Simulation summary

At the DFT-r2SCAN level, MnNiTi₂O₆ (R3) (remark: not the ground state) shows a highest zone-center phonon frequency of the computed cell of 761.3 cm⁻¹, a largest local magnetic moment (spin contribution) of 4.043 μ_B and a mixing energy relative to MnTiO₃ and NiTiO₃ in the R3c structure of 8.815 meV atom⁻¹.
At the DFT-PBEsol level, BaSrZrSnO₆ (Pmmm) shows a highest zone-center phonon frequency of the computed cell of 779.0 cm⁻¹.
At the DFT-PBEsol level, KBiO₃ (R3̄c) shows a highest zone-center phonon frequency of the computed cell of 619.3 cm⁻¹.
At the DFT-PBE level, BaPbTi₂O₆ (I4mm) shows a highest zone-center phonon frequency of the computed cell of 786.8 cm⁻¹.